First-principles data

Q: What does HISS + transition-state theory with r2SCAN prefactors give for hydrogen interstitial defect in amorphous In-Sn-Zn oxide of metal composition In:Sn:Zn = 3:1:2 (remark: a learned potential made the glass; the activation energy is too high, to judge by measurements on In-Ga-Zn oxides)?
A: The σ(E_a) of the defect diffusivity across samples, q = +1, T = 100–400 °C is 0.12 eV.